- trigonal ordered Cd<sub>0.75</sub>Zn<sub>0.25</sub>S [P3m1], neutral Cd vacancy (V<sub>Cd</sub>) (site 1 of 6), supercell size: 48 atoms: WC (remark: doubtful: the moment doesn't fit the electron count, so bands are partly filled on this k-mesh) net spin moment of the cell 0.662 μB, largest spin moment on one atom 0.128 μB
- trigonal Al6 Cu3 Ru1 [P3m1], Cd-for-Al substitution (Cd<sub>Al</sub>) (site 1 of 6), 1 of 18 replaced: HSE06 hybrid DFT density of states within about 0.4 eV of the Fermi level 0.185 states/eV per atom
- tetragonal Ag8 Al1 [I4/mmm], (100) face, 17.1 Å thick layer: HSE06 hybrid DFT (remark: doubtful: it includes the strain energy of another functional's geometry) surface energy 0.9 J/m2
- cubic Bi5 Se8 [F-43m], (001) face, 6.0 Å thick layer: HSE06 hybrid DFT (remark: doubtful: it includes the strain energy of another functional's geometry) surface energy 0.1 J/m2
- CaMg6Zn6 [P6/mmm], Cd substituting for Mg (15-fold site), 1 in 18: DFT (PBEsol) density of states within about 0.4 eV of the Fermi level 0.309 states/eV per atom
- hexagonal ordered Sn<sub>0.5</sub>Ge<sub>0.5</sub> [P6<sub>3</sub>/mmc], (0001) face, slab thickness 14.1 Å, H-passivated: DFT (PBEsol) calculated band gap 0.0 eV
- orthorhombic Ga4 Pt3 Y2 Zn1 [C222], Ni-for-Pt substitution (Ni<sub>Pt</sub>) (4-fold site), 1 of 9 replaced: HISS (remark: doubtful: the cell isn't fully relaxed) density of states within about 0.4 eV of the Fermi level 0.344 states/eV per atom
- Cs4CaF5 [I4/m], neutral Ca interstitial, 30-atom cell: DFT (PBEsol) density of states within about 0.4 eV of the Fermi level 0.228 states/eV per atom
- orthorhombic Ca2 Se4 Sn1 [Cmmm], neutral Se vacancy (V<sub>Se</sub>) (4-fold site), 28-atom host supercell, chemical potentials taken from the elemental phases: r2SCAN meta-GGA defect formation energy 1.6 eV
- tetragonal Al4 Ru1 Sc5 [P4/mmm]: HSE06 hybrid DFT (remark: doubtful: it includes the strain energy of another functional's geometry) energy of formation -0.6 eV/atom
- tetragonal Co4 Ni1 [I4/m]: HSE12s (remark: doubtful: the cell isn't fully relaxed) density of states within about 0.4 eV of the Fermi level 0.354 states/eV per atom, spin polarisation near the Fermi level -38.46 %, largest spin moment on one atom 2.112 μB
- Ag2TeI4 [I4/m], (101) surface, 11.0 Å film: PET-MAD-S 1.6 (machine-learned potential) surface energy 0.1 J/m2
- hexagonal Al1 Pd6 Sn2 [P-62m], (10-10) face, 6.1 Å thick layer: r2SCAN meta-GGA surface energy 1.3 J/m2
- monoclinic Cd1 Cu2 Pt4 Sc8 Zn1 [P2/m]: optPBE-vdW density of states within about 0.4 eV of the Fermi level 0.683 states/eV per atom
- YZnGa3, (100) film, about 8 Å thick, with Al for the outermost Ga: HSEsol calculated band gap 0.0 eV
- beta′-Mg<sub>9</sub>Si<sub>5</sub>, Al-for-Mg substitution (Al<sub>Mg</sub>) (11-fold site), 1 of 18 replaced: r2SCAN meta-GGA substitution energy 1.0 eV
- tetragonal Hf1 Ni1 Ru1 Si2 [I-4m2], (100) face, 3.8 Å thick layer: r2SCAN meta-GGA surface energy 2.1 J/m2
- hexagonal Cu3 Ga3 Pd1 [P6<sub>3</sub>/m], (0001) face, 6.3 Å thick layer: r2SCAN meta-GGA calculated band gap 0.0 eV
- CdHg4SSe4 [Imm2], (010) surface, 8.6 Å film: r²SCAN+D4 surface energy 0.3 J/m2
- orthorhombic Ga3 Sr2 [Cmcm], neutral H at an interstitial site (H<sub>i</sub>), Sr-rich environment, 50 atoms per supercell: r2SCAN meta-GGA defect formation energy -0.3 eV
- tetragonal Ga5 In1 P6 [P-4m2], neutral Ga vacancy (V<sub>Ga</sub>) (site 1 of 3), 24-atom host supercell, chemical potentials taken from the elemental phases: DFT (PBEsol) defect formation energy 4.3 eV
- ZrWMo2S8 [P-6m2], neutral Mo vacancy, 36-atom cell: GFN1-xTB (tight binding) (remark: doubtful: it relaxed to a cell whose proportions differ from the given one's by over 8%) density of states within about 0.4 eV of the Fermi level 0.279 states/eV per atom
- IrAg2CuAl4 [P3m1], Ni substituting for Ir, 1 in 4: vdW-DF (remark: doubtful: it includes the strain energy of another functional's geometry) substitution energy 0.9 eV
- trigonal ordered ZnSe<sub>0.375</sub>Te<sub>0.625</sub> [P3m1], P-for-Te substitution (P<sub>Te</sub>) (site 5 of 5), 1 of 15 replaced: r2SCAN meta-GGA substitution energy 1.1 eV